At the r2SCAN0 level, X1-lanthanum oxyorthosilicate shows a heat of formation of -3.69 eV per atom. At the DFT (r2SCAN) level, HgPb₄ (space group I4/m, no. 87) shows a heat of formation of 0.01 eV per atom. At the r2SCAN+rVV10 level, MgHgCd₂S₄ (space group I4̄2m, no. 121) shows a heat of formation of -0.85 eV per atom. According to r2SCANh, zinc metasilicate (space group Pbca, no. 61) has a heat of formation of -2.50 eV per atom. When ZnSiO3 (Pbca) is measured, the formation enthalpy is -1232 kJ/mol (orthorhombic). At the DFT (r2SCAN) level, Fe₈Ni (space group I4/mmm, no. 139) shows a heat of formation of -0.04 eV per atom. At the DFT (r2SCAN) level, Nb₃As (space group Pm3̄n, no. 223) shows a heat of formation of -0.43 eV per atom. At the DFT (r2SCAN) level, FeTa₃S₆ (space group P6₃22, no. 182) shows a heat of formation of -1.16 eV per atom. According to DFT (r2SCAN), HfZr₂Ge₂ (space group P4/mbm, no. 127) has a heat of formation of -0.86 eV per atom. According to DFT (r2SCAN), SrCu₄Si (space group Cmmm, no. 65) has a heat of formation of -0.17 eV per atom. According to r2SCAN+D4, BiSb₃F₂₀ (space group C2, no. 5) has a heat of formation of -2.31 eV per atom. According to DFT (r2SCAN), cubic antiperovskite Ca₃SnO has a heat of formation of -1.81 eV per atom. At the DFT (r2SCAN) level, Sr₂PtN₂ (space group I4/mmm, no. 139) shows a heat of formation of -0.74 eV per atom.